DFT results

the study of doping limits (r²SCAN+rVV10, against HSE06's band edges) predicts that Mg2InAl3Te4Se4 (P2) has a p-type doping limit above the VBM of 0.69 eV, an n-type doping limit below the conduction band minimum of 0.90 eV and a minimum of the electron and hole doping limits of 0.69 eV.

the study of doping limits (r²SCAN, against HSE06's band edges) predicts that NaCu3Sn2O6 (C2/m) has a p-type doping limit above the VBM of -0.31 eV and an n-type doping limit below the conduction band minimum of -0.16 eV.

the study of doping limits (r²SCAN+rVV10, against HSE06's band edges) predicts that Tl2SrO2 (R-3m) has a p-type doping limit above the VBM of 0.50 eV, an n-type doping limit below the conduction band minimum of 0.06 eV and a minimum of the electron and hole doping limits of 0.06 eV.

the study of doping limits (r²SCAN, against HSE06's band edges) predicts that Ba3Zn2Sc2As2O5 (I4/mmm) has a p-type doping limit above the VBM of -0.68 eV and an n-type doping limit below the conduction band minimum of -0.02 eV.